Simulation summary

Q: What does r²SCAN on r²SCAN+rVV10 geometries give for a C atom (bonded to 2 F and C, and to O of the surface) of intact adsorbed hexafluorobutadiene on bare m-HfO2(-111) surface (adsorption density 0.76 nm⁻²) (remark: at best metastable, as a reacted form is lower)?
A: The Bader charge of C (ground state) is 1.84 e, the Bader charge of C (with the core hole, counting its charge) is 0.71 e and the adsorbate's gain of Bader electrons with the core hole (which overstates the charge transfer) is 0.75.

Q: What does r²SCAN+rVV10 give for the reaction O-InMe2* + H → O-InMe* + CH4 (ligand's removal by a hydrogen atom; following O-H* + InMe3 → O-InMe2* + CH4; the grafted In is bonded to one O and one OH of the surface) on α-cristobalite SiO2(101) at a hydroxyl coverage of 4.9 nm⁻² (one OH per silanol Si) (1.63 nm² surface cell)?
A: The change in the cell's outward dipole (after the step, with any gaseous product gone, from the surface before the step) is -0.05 e Å.